Simulation summary

- Co2AsTe2, two-dimensional crystal, two layers, parallel, Te over Te: r2SCAN+rVV10 work function φ 4.78 eV
- tetragonal BaCu2O2 (I41/amd): GGA-PBEsol E_form -1.36 eV per atom
- tetragonal Cr4AlGa (P4/nmm), 2 + 2 superlattice: rSCAN near-Fermi-level density of states (DOS, window half-width ≈ 0.4 eV) 0.722 states/eV per atom
- In2BPBi2 (I-4m2): LDA calculated E_gap 0.00 eV